{"compound": "PtNiGeSi", "space_group": "Pmn21", "system": "(100) surface, 7.0 Å film", "method": "RPBE", "mean density of states in a window of roughly ±0.2 eV centred on E_F [states/eV per atom]": 0.470}
{"compound": "ordered NiGe₀.₅Si₀.₅(010) surface", "space_group": "#26", "system": "5.6 Å thick layer", "method": "PBEsol", "mean density of states in a window of roughly ±0.2 eV centred on E_F [states/eV per atom]": 0.647}
{"compound": "WC-type niobium mononitride(11-20) surface", "system": "8.8 Å thick layer", "method": "PBE", "mean density of states in a window of roughly ±0.2 eV centred on E_F [states/eV per atom]": 0.557}
{"compound": "Mo1 S4 Zr1", "space_group": "#8", "system": "two-dimensional crystal, number of layers: 2", "method": "PBE", "mean density of states in a window of roughly ±0.2 eV centred on E_F [states/eV per atom]": 0.565}
{"compound": "Ag (elemental silver)", "system": "(0001) slab, around 7 Å in thickness", "method": "LDA", "remark": "doubtful", "mean density of states in a window of roughly ±0.2 eV centred on E_F [states/eV per atom]": 0.308}
{"compound": "Sr2CuO3", "space_group": "Immm", "system": "(100) surface, 3.6 Å film", "method": "PBE", "mean density of states in a window of roughly ±0.2 eV centred on E_F [states/eV per atom]": 0.469}
{"compound": "Ge2 Hf1 Sn1(11-20) surface", "space_group": "#160", "system": "13.0 Å thick layer", "method": "PBEsol", "remark": "doubtful: the cells may differ in a second way, such as a distortion that only some of them made, so their differences needn't come from the stated change", "mean density of states in a window of roughly ±0.2 eV centred on E_F [states/eV per atom]": 0.456}
{"compound": "PtBiTe", "space_group": "P213", "system": "(001) surface, 13.5 Å film", "method": "optB88-vdW", "mean density of states in a window of roughly ±0.2 eV centred on E_F [states/eV per atom]": 0.408}
{"compound": "ordered PtGe₀.₅Si₀.₅", "system": "(001) slab, thickness t ≈ 7 Å (ordered-cell indices), Sn substitution at the outermost Ge sites", "method": "r²SCAN+rVV10", "mean density of states in a window of roughly ±0.2 eV centred on E_F [states/eV per atom]": 0.334}
{"compound": "NiAs-type SnCu", "space_group": "P63/mmc", "system": "(10-10) surface, 14.6 Å film", "method": "LDA", "remark": "doubtful", "mean density of states in a window of roughly ±0.2 eV centred on E_F [states/eV per atom]": 0.388}
{"compound": "B2 PdAl", "space_group": "Pm-3m", "system": "(110) surface, 4.4 Å film", "method": "LDA (VWN)", "mean density of states in a window of roughly ±0.2 eV centred on E_F [states/eV per atom]": 0.497}
{"compound": "Al6 Ga1(100) surface", "space_group": "#12", "system": "4.7 Å thick layer", "method": "PBEsol", "mean density of states in a window of roughly ±0.2 eV centred on E_F [states/eV per atom]": 0.457}